Computed values

amorphous In-Zn oxide (In:Zn = 2:1), O atom (bonded to 3 In; 3.65 Å from the defect) at an O vacancy (charge 0; the missing O was bonded to 3 In; nearest metals In at 1.7 Å, In at 2.1 Å, In at 3.4 Å, In at 3.6 Å and In at 3.8 Å); LAK on r2SCAN geometries (remark: such values missed their lab check; a learned potential made the glass; it may ionize in a larger cell); C_Q(¹⁷O): 4.70 MHz